DFT results

ωB97X-D3(BJ) gives the gas-phase silylation VCl4 + Si2H6 → V(SiH3)Cl3 + SiH3Cl a length of the newly formed V–Si bond in the first product of 2.44 Å, a Mayer bond order of the first product's new vanadium–silicon bond of 0.93, a net atomic charge of V in the first product by Hirshfeld partitioning of 0.27 e, a d(Si–Cl) of the new bond in the second product of 2.05 Å, a Mayer bond order of the new Si-Cl bond in the second product of 1.13 and a Hirshfeld charge on Si in the second product of 0.34 e.